First-principles data

Within PBEsol ΔSCF on r²SCAN+rVV10 geometries, a surface Al atom (bonded to F and 3 N; 1.8 Å below the adsorbate-free surface's top heavy atom; Al-F 1.66 Å, Al-N 1.87 to 1.90 Å; one of 2 alike) beside intact adsorbed AlCl3 on AlN(0001) with 3/4 ML of F (1 ML = one per top-layer Al atom) (coverage 1.00 × 10¹⁴ cm⁻²) (remark: its lab check passed, but had no case like this; the slab has an unscreened polarization field; partly dissociated, with a bond stretched by over 18%; the slab's own field lowers the top's lines by roughly 0.55 eV against the substrate's; at best metastable, as a reacted form is lower; a bond of the surface opens) is found to have a binding energy offset of the aluminum 2p3/2 photoemission peak from the substrate's own peak of -0.48 eV.